First-principles data

Crystal  Symmetry  Method  Result
AlBr4Cl6HN3P3  P-1, triclinic  r2SCAN+rVV10  gap slope with pressure 75.1 meV/GPa; theoretical gap slope with log volume -0.67 eV; theoretical least direct gap slope with log volume -0.70 eV; hydrostatic bulk modulus 8.9 GPa
O4PuTl  P2_1/c, monoclinic  r2SCAN+U  energy above hull 212 meV/atom; density 8.46 g/cm³
Cu3Y  Pmmn, orthorhombic  r2SCAN  plasma frequency 4.87 eV; rms Fermi velocity 4.87 ×10⁵ m/s; resistivity times mean free path 11.6 ×10⁻¹⁶ Ω m²; lowest plasma frequency 3.53 eV; highest plasma frequency 5.74 eV; resistivity times mean free path along best axis 8.74 ×10⁻¹⁶ Ω m²
ferric potassium sulfate  C2/m, monoclinic  r2SCAN+U  electrons per atom (filled shells, K 3p) 6.0; band centre from the valence band top (filled shells, K 3p) -10.66 eV; electrons per atom (filled shells, Fe 3d) 5.6; band centre from the valence band top (filled shells, Fe 3d) -5.90 eV; electrons per atom (filled shells, S 3p) 1.2; band centre from the valence band top (filled shells, S 3p) -6.11 eV